| Formula | Symmetry | Functional | Total magnetic moment per atom [μ_B/atom] |
|---|---|---|---|
| Al2O3 | Pna21 | DFT-HSE06 | 0.00 |
| Au3PdZn2Zr2 | P4/nmm | DFT-PBE | 0.00 |
| nickel stannate | R-3 | r²SCAN+U | 0.00 |
| CrFeO3 | R-3 | DFT-r2SCAN | 0.40 |
| YAuSn | R3m | DFT (LDA) | 0.00 |
| orthoferrite YFeO3 | - | DFT-r2SCAN | 0.00 |
| N4Si2Ta | P-6m2 | DFT-PBE | 0.00 |
| cesium triiodide | Cmcm | DFT-PBE | 0.00 |
| CuPS3 | P4_2/mnm | DFT-r2SCAN | 0.00 |
| BiCl6K3 | P4_2/m | r²SCAN+rVV10 | 0.00 |
| Ag2MoS4 | I-42m | DFT-PBE | 0.00 |
| CoF4Tl2 | C2/m | r²SCAN+U | 0.00 |